DFT results

| Compound | Symmetry | System | Theory | Result |
|---|---|---|---|---|
| AgPdSrBa | #38 | -2% equibiaxial strain in (001) | PET-OMat-S (machine-learned potential) | E_strained − E_unstrained 3.998 meV atom⁻¹; average in-plane stress (σ_xx + σ_yy)/2 (tensile > 0) -1.008 GPa |
| ScCsS2O8 | #164 | - | LDA | average volume per atom 16.0 Å^3/atom |